Relaxed structures from a DFT study of N on O's site in LaAlO3 (R-3c)

They can include metastable forms and reference structures, such as a clean host or a free molecule. Learned potentials proposed many of the starting structures, and made any amorphous part.

A periodic cell (Al32La32NO95, charge +3), relaxed in HSE06:
160
Lattice="0 0 -13.1112 0 -12.3987 4.3704 -10.7376 6.1994 4.3704" pbc="T T T"
O -1.415 -0.593 -11.967
Al -5.362 3.096 -10.918
O -1.284 -2.273 -9.884
La -0.033 0.009 -9.873
O -0.112 -4.696 -9.757
La -2.626 -4.631 -9.816
La -8.056 4.638 -9.813
O -2.852 -0.062 -9.748
Al -0.006 -3.095 -8.75
Al -2.663 -7.739 -8.746
Al -5.372 -3.092 -8.73
Al -2.701 1.553 -8.72
O -2.551 -6.154 -7.722
La -0.026 -6.203 -7.651
O -5.198 -1.488 -7.737
O -7.91 3.148 -7.714
La -2.642 -10.858 -7.613
O -1.395 -8.593 -7.615
O -4.074 -8.376 -7.625
La -5.317 -6.191 -7.568
O -4.094 -3.952 -7.608
O -6.784 -3.656 -7.589
O -1.388 -3.732 -7.621
La -2.683 -1.548 -7.649
O -6.794 0.693 -7.625
O -1.433 0.714 -7.597
O -9.476 0.947 -7.621
O -4.119 0.984 -7.58
O -9.467 5.352 -7.635
Al -2.681 -4.649 -6.553
Al -5.376 -0.012 -6.562
Al -0.017 0.007 -6.558
O -1.28 -10.264 -5.507
O -3.954 -9.979 -5.475
O -3.954 -5.598 -5.492
O -6.628 -5.352 -5.532
O -1.274 -5.35 -5.5
La -10.725 -3.104 -5.46
La -5.362 -3.1 -5.477
La -0.056 -3.108 -5.455
O -6.636 -0.99 -5.529
O -1.255 -0.926 -5.474
O -9.304 -0.685 -5.501
O -3.944 -0.679 -5.492
La -8.128 1.531 -5.535
O -9.332 3.739 -5.507
O -5.517 -7.792 -5.42
La -2.668 -7.759 -5.45
O -0.175 -7.822 -5.367
O -8.226 -3.169 -5.368
O -2.814 -3.138 -5.411
O -5.609 1.451 -5.35
Al -5.289 2.983 -4.538
Al -5.372 -6.197 -4.379
Al -0.015 -6.209 -4.365
Al -2.681 -1.553 -4.37
Al -8.037 -1.533 -4.383
O -10.568 -4.584 -3.372
O -7.806 0.213 -3.397
O -10.686 4.712 -3.364
La -5.379 -9.286 -3.344
La -0.011 -9.288 -3.286
O -2.551 -9.242 -3.318
O -6.794 -6.799 -3.275
La -8.055 -4.633 -3.295
O -5.245 -4.612 -3.337
La -2.683 -4.64 -3.277
O -4.097 -2.168 -3.256
La -5.335 -0.063 -3.269
O -2.536 0.032 -3.326
O -4.079 2.238 -3.297
O -9.377 2.315 -3.253
O -4.123 -7.064 -3.237
O -1.423 -6.79 -3.242
O -6.781 -2.36 -3.241
O -1.423 -2.42 -3.246
O -9.442 -2.078 -3.217
O -6.502 3.073 -3.083
Al -8.046 -7.742 -2.211
Al -2.68 -7.73 -2.178
Al -10.73 -3.085 -2.185
Al -5.369 -3.092 -2.196
Al -0.013 -3.104 -2.176
Al -8.157 1.512 -2.074
La -5.384 -6.152 -1.175
O -9.359 0.529 -1.156
O -6.635 0.896 -1.151
La -2.629 -10.875 -1.102
O -6.577 -8.433 -1.142
O -1.265 -8.444 -1.122
O -8.178 -6.224 -1.057
La 0.001 -6.205 -1.104
O -1.266 -4.062 -1.129
O -6.648 -4.015 -1.141
O -9.324 -3.791 -1.141
O -3.96 -3.795 -1.134
La -8.057 -1.587 -1.087
La -2.68 -1.561 -1.088
O -3.956 0.636 -1.11
O -0.117 -10.899 -1.036
O -3.951 -8.617 -1.034
O -2.824 -6.239 -1.038
O -5.504 -1.583 -1.035
O -0.183 -1.613 -1.003
La -5.209 2.949 -0.934
O -8.286 2.993 -0.949
Al -2.682 -4.661 -0.019
Al -8.049 -4.624 -0.013
Al -5.367 -0.019 0.01
Al -8.165 4.56 0.056
La -8.247 -7.627 0.973
O -2.555 -3.076 1.017
O -7.932 -3.041 1.013
O -10.574 1.609 1.006
O -6.749 3.807 1.038
La -0.029 -12.378 1.111
O -1.39 -9.925 1.113
La -2.593 -7.753 1.109
O -6.75 -5.45 1.129
O -1.43 -5.513 1.144
O -9.466 -5.278 1.101
O -4.128 -5.339 1.057
La -0.018 -3.085 1.072
La -5.382 -3.048 1.06
O -4.101 -0.879 1.121
O -9.479 -0.846 1.135
O -6.788 -0.616 1.102
La -8.065 1.523 1.135
O -5.207 1.547 1.092
O -9.493 4.091 1.186
N -5.845 -8.046 1.522
Al -2.662 -10.857 2.171
Al -5.311 -5.991 2.219
Al -2.701 -1.571 2.186
Al -8.059 -1.545 2.181
O -6.434 -7.444 2.712
O -1.254 -11.546 3.24
O -9.263 -6.922 3.203
O -3.941 -6.871 3.182
O -3.968 -2.546 3.225
O -6.636 -2.253 3.227
O -6.65 2.182 3.237
O -9.323 2.407 3.243
O -2.773 -9.336 3.324
O -1.249 -7.135 3.258
La -8.108 -4.596 3.277
O -9.327 -2.481 3.25
O -8.191 -0.039 3.332
La -5.373 -0.006 3.28
O -5.58 -4.736 3.427
Al -10.728 -3.098 4.367
Al -8.06 1.55 4.362
Al -10.731 6.194 4.353
O -7.785 -6.173 5.234
O -10.616 -1.511 5.408
O -9.448 -3.973 5.477
La -8.049 -1.541 5.458
Al -8.035 -4.646 6.534
Al -10.734 -0.002 6.554
O -9.303 -5.646 7.547

A periodic cell (Al32La32NO95, charge +4, net moment 1 μB), relaxed in HSE06:
160
Lattice="0 0 -13.1112 0 -12.3987 4.3704 -10.7376 6.1994 4.3704" pbc="T T T"
O -1.196 -2.097 -9.991
O -2.704 0.031 -10.025
O -0.119 -4.621 -9.874
O -1.264 -7.061 -9.805
La -2.69 -4.706 -9.802
O -6.645 2.255 -9.799
O -3.935 -2.47 -9.741
Al -5.384 -3.108 -8.723
Al -8.055 1.557 -8.736
O -1.42 -8.718 -7.688
O -1.474 -3.735 -7.748
O -6.787 0.583 -7.7
O -1.434 0.617 -7.653
O -4.099 0.826 -7.749
La -2.822 -10.728 -7.592
O -2.541 -6.24 -7.607
O -4.145 -4.064 -7.621
O -5.221 -1.601 -7.586
La -2.699 -1.55 -7.594
O -7.885 3.035 -7.574
O -9.524 5.128 -7.554
Al -2.682 -4.652 -6.561
Al -8.011 -4.644 -6.569
Al -5.37 -0.008 -6.574
Al -0.004 -0.003 -6.553
Al -8.024 4.623 -6.526
O -5.515 1.591 -5.551
O -3.938 -9.949 -5.487
La -7.903 -7.812 -5.51
O -5.458 -7.729 -5.511
La -2.678 -7.74 -5.454
O -0.149 -7.71 -5.53
O -6.551 -5.261 -5.517
O -1.221 -5.241 -5.489
O -8.168 -3.082 -5.489
La -5.355 -3.094 -5.496
O -2.802 -3.059 -5.506
La -0.001 -3.1 -5.509
La -10.672 -2.942 -5.482
O -9.332 -0.663 -5.472
O -3.932 -0.603 -5.456
La -8.046 1.543 -5.459
O -1.247 -10.153 -5.412
O -9.168 -5.581 -5.417
O -3.885 -5.534 -5.384
O -6.625 -0.865 -5.429
O -1.251 -0.877 -5.42
O -9.247 3.738 -5.36
Al -2.67 -10.848 -4.386
Al -5.361 -6.202 -4.379
Al -8.051 -1.545 -4.377
Al -2.68 -1.542 -4.368
Al -10.725 3.103 -4.381
Al -10.204 -6.071 -4.171
O -6.837 -6.87 -3.358
La -5.354 -9.305 -3.261
La -0.007 -9.293 -3.273
O -4.131 -7.112 -3.251
O -1.445 -6.871 -3.34
O -5.29 -4.675 -3.253
La -2.709 -4.704 -3.317
O -6.79 -2.443 -3.269
O -4.126 -2.251 -3.327
O -9.485 -2.25 -3.325
La -10.733 0 -3.259
O -7.937 -0.019 -3.261
La -5.43 0.002 -3.321
O -4.184 2.149 -3.322
O -6.838 2.45 -3.328
O -10.628 4.631 -3.257
O -2.575 -9.332 -3.244
O -10.588 -4.735 -3.167
La -7.877 -4.57 -3.204
O -1.421 -2.472 -3.228
O -2.545 -0.032 -3.205
O -9.534 2.163 -3.227
Al -0.007 -3.251 -2.284
Al -2.818 1.597 -2.273
Al -2.685 -7.754 -2.186
Al -10.733 -3.093 -2.168
Al -5.405 -3.123 -2.202
Al -8.071 1.547 -2.183
La -2.982 -1.72 -1.215
La -2.696 -10.829 -1.121
O -0.13 -10.838 -1.112
O -1.236 -8.385 -1.113
O -6.584 -8.339 -1.1
La -0.001 -6.25 -1.098
O -8.187 -6.163 -1.139
La -5.338 -6.204 -1.071
O -2.779 -6.178 -1.117
O -6.643 -3.964 -1.067
O -1.248 -3.927 -1.069
O -3.998 -3.822 -1.112
O -9.306 -3.701 -1.067
La -8.063 -1.539 -1.079
O -5.472 -1.542 -1.136
O -3.935 0.698 -1.054
O -6.617 0.926 -1.112
O -8.225 3.113 -1.076
O -3.917 -8.627 -1.045
O -9.28 0.635 -1.049
La -10.702 -6.17 -0.948
O -0.571 -1.049 -0.734
N -1.418 -0.024 -0.355
Al -5.379 -9.285 -0.019
Al -0.007 -9.305 0.009
Al -8.053 -4.65 0.009
Al -2.673 -4.653 -0.001
Al -10.728 -0.02 -0.021
Al -5.363 0.005 -0.01
O -6.796 -0.687 1.03
O -1.469 -9.986 1.056
La -8.04 -7.75 1.097
O -5.213 -7.768 1.13
La -2.687 -7.736 1.081
O -6.782 -5.572 1.078
O -1.415 -5.532 1.098
O -9.485 -5.331 1.066
O -4.087 -5.291 1.086
La -5.432 -3.134 1.118
O -2.515 -3.017 1.061
O -9.495 -0.975 1.084
O -4.067 -0.928 1.086
O -10.559 1.472 1.11
La -8.014 1.509 1.051
O -5.275 1.515 1.141
O -6.81 3.729 1.102
O -7.904 -3.145 1.158
O -9.549 4.064 1.179
Al -5.37 -6.197 2.187
Al -0.001 -6.197 2.182
Al -8.057 -1.551 2.185
Al -5.375 3.1 2.182
Al -2.813 -1.641 2.276
O -1.232 -11.406 3.22
O -2.853 -9.265 3.195
O -5.528 -4.618 3.241
O -8.213 0.079 3.189
La -5.397 -9.278 3.252
O -6.632 -7.095 3.295
O -9.327 -6.836 3.289
O -3.948 -6.81 3.298
La -8.048 -4.647 3.283
O -9.291 -2.421 3.348
O -6.605 -2.128 3.277
La -5.405 0.023 3.292
O -9.383 2.61 3.335
Al -2.687 -7.758 4.357
Al -8.059 -7.738 4.377
La -10.733 -6.176 5.326
O -4.105 -8.467 5.414
La -5.363 -6.203 5.447
O -6.831 -3.745 5.4
O -9.475 0.848 5.415
O -7.899 -6.211 5.472
O -9.518 -4.039 5.51
O -10.635 -1.577 5.502
La -8.043 -1.549 5.451
La -10.734 2.96 5.507

A periodic cell (Al32La32NO95, charge +2, net moment 1 μB), relaxed in HSE06:
160
Lattice="0 0 -13.1112 0 -12.3987 4.3704 -10.7376 6.1994 4.3704" pbc="T T T"
La -0.029 -3.169 -11.973
La -2.728 1.52 -11.966
Al -2.748 -1.607 -10.856
La -2.689 -4.688 -9.808
O -0.16 -4.643 -9.843
O -1.257 -2.179 -9.848
La -5.388 0.015 -9.813
O -2.861 -0.027 -9.821
Al -2.685 1.545 -8.736
Al -8.065 1.563 -8.733
O -1.416 -8.731 -7.689
O -1.443 -3.733 -7.664
O -6.79 0.595 -7.693
O -2.503 -6.227 -7.627
La 0.001 -6.196 -7.628
O -4.128 -4.055 -7.646
O -5.179 -1.563 -7.641
La -2.691 -1.553 -7.627
O -1.425 0.629 -7.643
O -4.112 0.926 -7.646
O -7.845 3.071 -7.612
O -9.49 5.156 -7.593
Al -2.683 -4.659 -6.555
Al -8.028 -4.648 -6.551
Al -5.375 -0.002 -6.564
Al -0.001 -0.002 -6.551
Al -8.03 4.632 -6.529
O -1.262 -10.246 -5.477
O -3.945 -9.961 -5.479
La -7.944 -7.792 -5.487
O -5.501 -7.759 -5.466
La -2.69 -7.764 -5.47
O -0.211 -7.747 -5.481
O -6.568 -5.271 -5.501
O -1.238 -5.25 -5.459
La -5.361 -3.091 -5.492
O -2.858 -3.09 -5.483
La -0.011 -3.102 -5.498
La -10.682 -2.978 -5.468
O -6.633 -0.918 -5.474
O -1.261 -0.918 -5.463
O -9.328 -0.648 -5.465
O -3.954 -0.626 -5.465
La -8.058 1.547 -5.456
O -5.573 1.56 -5.484
La -2.695 1.554 -5.482
O -9.188 -5.601 -5.413
O -3.907 -5.577 -5.433
O -8.204 -3.099 -5.443
O -9.286 3.713 -5.419
La -10.731 6.191 -5.364
Al -5.36 -6.202 -4.376
Al -2.689 -1.552 -4.383
Al -8.047 -1.533 -4.369
Al -10.735 3.091 -4.363
Al -10.327 -6.083 -4.18
La -5.357 -9.299 -3.258
O -2.519 -9.294 -3.296
La -0.002 -9.301 -3.275
O -4.118 -7.107 -3.259
O -6.813 -6.83 -3.303
O -1.435 -6.814 -3.29
O -5.243 -4.65 -3.283
La -2.716 -4.688 -3.314
O -1.416 -2.505 -3.29
O -6.781 -2.435 -3.265
O -9.469 -2.156 -3.264
O -4.119 -2.215 -3.292
O -7.877 0.02 -3.299
La -5.394 0 -3.309
O -2.546 -0.013 -3.296
O -4.169 2.161 -3.316
O -6.823 2.5 -3.268
O -10.583 4.646 -3.271
O -10.456 -4.635 -3.213
La -7.912 -4.581 -3.226
O -9.507 2.17 -3.248
Al -0.013 -3.223 -2.278
Al -2.777 1.586 -2.273
Al -2.68 -7.75 -2.191
Al -10.724 -3.094 -2.168
Al -5.387 -3.115 -2.189
Al -8.063 1.549 -2.181
La -2.887 -1.671 -1.174
O -0.158 -10.853 -1.09
O -3.933 -8.675 -1.096
O -1.233 -8.368 -1.129
O -6.608 -8.347 -1.082
O -8.231 -6.184 -1.105
La -5.348 -6.197 -1.073
O -2.829 -6.203 -1.082
La -0.013 -6.229 -1.095
O -6.647 -4.004 -1.097
O -1.267 -3.968 -1.108
O -4 -3.818 -1.092
O -5.498 -1.563 -1.085
La -8.048 -1.544 -1.077
O -9.301 0.591 -1.099
O -3.949 0.658 -1.11
O -6.632 0.916 -1.092
O -9.31 -3.682 -1.037
O -0.511 -1.148 -0.982
O -8.262 3.085 -1.043
N -1.295 0.005 -0.437
Al -5.382 -9.288 -0.006
Al -0.014 -9.296 0
Al -2.686 -4.657 0.003
Al -8.056 -4.648 0.013
Al -10.735 -0.02 -0.012
Al -5.356 0.007 -0.008
Al -8.061 4.653 0.01
La -0.008 -12.381 0.996
O -1.494 -9.9 1.018
La -8.047 -7.744 1.101
O -5.178 -7.747 1.099
La -2.688 -7.737 1.087
O -6.781 -5.577 1.075
O -1.411 -5.539 1.086
O -9.473 -5.29 1.108
O -4.093 -5.271 1.122
O -7.858 -3.121 1.135
La -5.395 -3.118 1.121
O -2.514 -3.06 1.07
O -9.481 -0.97 1.072
O -4.052 -0.894 1.09
O -6.779 -0.644 1.086
O -10.51 1.5 1.093
La -8.011 1.521 1.066
O -5.215 1.541 1.099
O -6.803 3.734 1.101
O -9.531 4.077 1.192
Al -5.373 -6.202 2.192
Al -0.002 -6.191 2.183
Al -8.057 -1.551 2.189
Al -5.36 3.091 2.178
O -1.207 -11.327 3.016
O -2.889 -9.277 3.223
O -8.264 0.054 3.23
La -5.371 -9.295 3.269
O -6.641 -7.137 3.266
O -1.271 -7.097 3.275
O -9.325 -6.842 3.291
O -3.958 -6.811 3.309
La -8.058 -4.648 3.285
O -5.576 -4.645 3.275
O -9.301 -2.461 3.308
O -3.962 -2.511 3.283
O -6.628 -2.136 3.296
O -6.66 2.205 3.266
O -9.396 2.603 3.346
Al -2.688 -7.775 4.366
Al -5.384 -3.105 4.378
O -4.105 -8.406 5.459
O -7.877 -6.192 5.453
La -5.362 -6.207 5.452
O -9.515 -4.029 5.508
O -6.819 -3.706 5.454
O -10.589 -1.549 5.471
La -8.052 -1.543 5.454
O -9.473 0.908 5.461

A periodic cell (Al32La32NO95, charge +3), relaxed in HSE06:
160
Lattice="0 0 -13.1112 0 -12.3987 4.3704 -10.7376 6.1994 4.3704" pbc="T T T"
O -1.21 -2.079 -9.988
O -2.697 0.056 -10.033
O -0.074 -4.576 -9.934
O -1.252 -7.004 -9.764
O -3.928 -2.404 -9.683
O -6.629 2.304 -9.727
Al -0.002 -3.088 -8.76
Al -5.383 -3.116 -8.721
O -1.487 -3.797 -7.812
O -4.091 0.764 -7.758
O -1.439 -8.691 -7.691
O -4.161 -4.1 -7.653
La -2.681 -1.537 -7.654
O -6.794 0.587 -7.678
O -1.438 0.618 -7.653
O -2.576 -6.266 -7.563
La -0.006 -6.204 -7.65
O -7.992 3.036 -7.555
La -5.379 3.106 -7.645
O -9.614 5.213 -7.551
O -5.237 -1.633 -7.496
Al -0.007 -9.304 -6.581
Al -2.698 -4.666 -6.586
Al -8.02 -4.643 -6.56
Al -5.364 0.007 -6.547
Al -8.066 4.651 -6.541
O -0.099 -7.679 -5.572
O -2.808 -3.051 -5.624
O -5.479 1.638 -5.614
O -3.949 -9.926 -5.459
O -5.455 -7.692 -5.545
La -2.688 -7.736 -5.466
O -6.56 -5.242 -5.514
O -1.241 -5.229 -5.491
La -5.401 -3.112 -5.483
La -10.696 -3.021 -5.469
O -8.129 -3.033 -5.543
O -9.316 -0.631 -5.469
La -8.054 1.555 -5.469
O -1.254 -10.112 -5.399
O -9.171 -5.494 -5.362
O -3.894 -5.496 -5.359
O -6.616 -0.799 -5.373
O -1.292 -0.755 -5.274
O -3.886 -0.535 -5.321
O -9.269 3.826 -5.322
Al -2.678 -1.702 -4.478
Al -2.679 -10.85 -4.39
Al -10.484 -6.225 -4.418
Al -5.376 -6.194 -4.385
Al -0.013 -6.199 -4.388
Al -8.06 -1.542 -4.378
Al -5.367 3.093 -4.397
O -6.867 -6.909 -3.398
O -1.463 -6.934 -3.392
O -9.489 -2.274 -3.369
O -4.107 2.033 -3.385
O -6.804 2.35 -3.383
La -0.001 -9.294 -3.283
O -4.151 -7.123 -3.253
O -10.605 -4.716 -3.26
La -2.674 -4.725 -3.293
La -8.018 -4.615 -3.259
O -6.786 -2.452 -3.284
O -1.463 -2.473 -3.294
O -4.057 -2.188 -3.314
La -5.484 -0.013 -3.273
O -9.523 2.163 -3.258
La -8.049 4.648 -3.292
O -2.614 -9.362 -3.204
O -5.295 -4.676 -3.23
O -7.992 -0.057 -3.198
O -10.721 4.592 -3.179
O -1.957 0.136 -2.261
Al -0.01 -12.391 -2.177
Al -2.691 -7.754 -2.189
Al -5.402 -3.11 -2.194
Al -8.074 1.547 -2.191
La -2.664 -10.787 -1.151
O -0.083 -10.789 -1.167
O -2.743 -6.158 -1.171
O -8.15 -6.126 -1.193
O -5.424 -1.507 -1.171
O -8.118 3.164 -1.21
O -1.24 -8.375 -1.111
O -6.604 -8.332 -1.099
La -5.365 -6.185 -1.098
O -4.006 -3.833 -1.099
O -9.323 -3.708 -1.086
La -2.826 -1.787 -1.098
La -8.079 -1.538 -1.084
N -1.348 0.771 -1.098
O -6.67 0.911 -1.086
La -10.694 3.071 -1.115
La -5.454 3.11 -1.081
O -3.92 -8.568 -1.003
La -10.701 -6.148 -1.046
O -6.651 -3.902 -1.025
O -1.282 -3.898 -1.025
O -9.317 0.745 -0.999
O -4.042 0.86 -1.015
Al -0.007 -9.304 0.014
Al -8.06 -4.655 -0.008
Al -2.683 -4.68 -0.002
Al -5.382 0.004 -0.002
Al -8.038 4.633 -0.025
O -1.594 -0.073 0.065
O -9.492 -5.392 1.007
O -4.094 -5.37 1.032
O -6.807 -0.766 0.994
O -9.48 3.867 0.957
O -1.473 -9.989 1.063
La -2.678 -7.698 1.063
O -6.785 -5.602 1.058
O -1.422 -5.549 1.089
La -5.446 -3.125 1.097
O -2.558 -3.054 1.117
O -4.101 -0.95 1.099
O -9.501 -0.95 1.088
La -8.075 1.52 1.087
O -6.813 3.705 1.088
O -5.241 -7.847 1.201
O -7.965 -3.18 1.194
O -10.689 1.475 1.179
O -5.34 1.477 1.216
Al -2.84 -10.638 2.221
Al -5.367 -6.199 2.188
Al -8.053 -1.557 2.191
Al -10.734 3.094 2.176
Al -5.397 3.108 2.199
Al -2.825 -1.617 2.282
O -2.862 -9.136 3.167
O -5.502 -4.567 3.164
O -8.124 0.056 3.174
O -10.661 4.683 3.189
O -6.624 -7.017 3.349
O -9.312 -6.83 3.262
O -3.95 -6.75 3.316
La -2.686 -4.68 3.287
La -8.046 -4.642 3.269
O -6.598 -2.137 3.294
La -10.721 -0.013 3.258
La -5.421 0.027 3.289
O -9.304 2.431 3.258
La -8.007 4.585 3.255
O -9.29 -2.372 3.376
Al -2.702 -7.713 4.364
Al -8.052 1.534 4.365
O -4.138 -8.483 5.388
La -10.556 -6.256 5.408
O -6.83 -3.81 5.366
O -9.482 0.804 5.372
La -10.698 2.998 5.448
La -2.83 -10.717 5.506
O -7.969 -6.271 5.527
La -5.381 -6.213 5.457
O -9.498 -4.038 5.497
O -10.654 -1.601 5.542
La -8.061 -1.553 5.453
Al -10.734 0.002 6.552

A periodic cell (Al32La32NO95, charge +1), relaxed in HSE06:
160
Lattice="0 0 -13.1112 0 -12.3987 4.3704 -10.7376 6.1994 4.3704" pbc="T T T"
La -0.006 -3.122 -12.003
Al -0.002 -6.193 -10.926
Al -2.748 -1.597 -10.854
Al -5.386 3.107 -10.911
O -1.246 -2.269 -9.922
La -2.68 -4.684 -9.816
O -0.114 -4.722 -9.73
O -2.815 -0.079 -9.721
Al -5.379 -3.108 -8.73
Al -0.001 -3.106 -8.732
Al -2.689 1.548 -8.715
O -5.258 -1.478 -7.752
O -2.578 -6.137 -7.742
O -7.948 3.166 -7.744
O -1.431 -8.588 -7.574
O -4.107 -8.36 -7.606
La -5.362 -6.198 -7.646
La -0.003 -6.192 -7.635
O -6.827 -3.67 -7.643
O -1.455 -3.686 -7.64
La -2.691 -1.547 -7.623
O -6.806 0.721 -7.571
O -1.438 0.722 -7.563
O -9.487 0.951 -7.627
O -4.118 0.964 -7.612
La -2.795 -10.758 -7.533
O -4.142 -3.935 -7.541
O -9.532 5.334 -7.481
Al -8.026 -4.652 -6.555
Al -2.684 -4.652 -6.55
Al -5.371 -0.002 -6.552
Al 0 -0.001 -6.559
Al -8.048 4.64 -6.538
O -6.552 -5.352 -5.583
O -1.233 -5.374 -5.557
O -3.933 -0.74 -5.553
O -1.267 -10.273 -5.497
O -3.964 -10.022 -5.499
O -9.17 -5.655 -5.451
O -3.901 -5.621 -5.452
La -5.361 -3.102 -5.467
La -10.683 -3.023 -5.466
O -6.62 -0.964 -5.48
O -1.241 -0.965 -5.478
O -9.307 -0.738 -5.544
La -8.05 1.541 -5.461
La -2.683 1.549 -5.469
O -5.482 -7.818 -5.36
O -0.116 -7.829 -5.358
La -2.669 -7.74 -5.446
O -8.154 -3.171 -5.353
O -2.786 -3.171 -5.355
O -5.495 1.477 -5.363
O -9.284 3.668 -5.448
La -10.735 6.194 -5.414
Al -10.472 -6.22 -4.368
Al -5.369 -6.196 -4.372
Al -0.002 -6.2 -4.368
Al -8.047 -1.543 -4.365
Al -2.684 -1.544 -4.373
O -2.562 -9.226 -3.377
O -10.553 -4.601 -3.401
O -5.272 -4.577 -3.377
O -7.948 0.077 -3.383
O -2.598 0.086 -3.412
O -10.628 4.716 -3.37
La -5.366 -9.297 -3.268
O -6.834 -6.779 -3.279
O -1.451 -6.778 -3.273
La -2.685 -4.656 -3.289
La -8.011 -4.613 -3.251
O -9.488 -2.131 -3.257
O -4.127 -2.148 -3.257
La -5.392 0.008 -3.283
O -6.829 2.523 -3.267
O -4.137 -7.026 -3.181
O -6.81 -2.361 -3.177
O -1.439 -2.355 -3.178
O -9.519 2.261 -3.169
O -4.176 2.298 -3.213
Al -2.792 1.601 -2.254
Al -2.683 -7.749 -2.182
Al -10.73 -3.114 -2.192
Al -5.386 -3.113 -2.185
Al -8.063 1.548 -2.183
O -6.602 -8.469 -1.189
O -1.222 -8.457 -1.199
O -3.948 -3.86 -1.176
O -9.302 -3.826 -1.167
O -3.989 0.59 -1.167
O -6.632 0.813 -1.174
O -3.925 -8.715 -1.11
La -5.364 -6.207 -1.091
O -6.625 -4.064 -1.107
O -1.259 -4.043 -1.101
La -2.792 -1.658 -1.147
La -8.057 -1.552 -1.082
O -9.301 0.577 -1.097
La -10.736 3.081 -1.091
La -5.39 3.092 -1.095
O -0.113 -10.922 -0.99
O -8.156 -6.276 -0.976
O -2.789 -6.273 -0.984
O -5.464 -1.644 -0.973
O -0.036 -1.617 -0.96
O -8.166 3.022 -0.987
O -1.53 0.206 -0.225
Al -5.384 -9.289 -0.01
Al -0.011 -9.296 0.005
Al -8.058 -4.652 0.007
Al -2.685 -4.657 0.008
Al -5.363 0.001 -0.008
Al -8.045 4.644 -0.006
O -5.263 -7.662 0.982
O -7.947 -3.024 0.993
O -2.569 -2.995 0.988
O -10.639 1.623 0.995
O -5.269 1.622 1.005
O -1.488 -9.848 1.069
La -8.058 -7.741 1.097
La -2.697 -7.731 1.091
O -9.489 -5.236 1.12
O -4.115 -5.225 1.126
La -10.736 -3.088 1.101
La -5.398 -3.108 1.104
O -6.794 -0.593 1.113
La -8.066 1.541 1.088
O -9.481 4.052 1.105
O -6.806 -5.454 1.188
O -1.439 -5.461 1.182
O -9.499 -0.824 1.191
O -4.079 -0.802 1.178
O -6.802 3.826 1.174
Al -5.373 -6.199 2.191
Al -8.053 -1.554 2.192
Al -10.733 3.107 2.199
N -1.25 -11.473 3.039
O -9.304 -6.924 3.203
O -3.938 -6.923 3.206
O -6.605 -2.278 3.186
O -9.299 2.347 3.187
O -6.622 -7.173 3.251
O -1.257 -7.151 3.261
La -8.043 -4.651 3.279
O -9.29 -2.521 3.281
O -3.944 -2.543 3.278
La -10.736 -0.002 3.276
La -5.396 -0.006 3.294
O -6.633 2.147 3.261
La -8.003 4.585 3.26
O -2.84 -9.364 3.374
O -5.49 -4.73 3.394
O -8.155 -0.079 3.382
Al -2.688 -7.758 4.37
Al -8.058 1.544 4.375
O -7.935 -6.126 5.347
La -10.689 -6.22 5.379
O -10.626 -1.479 5.372
La -8.055 -1.538 5.461
O -9.523 -3.946 5.582
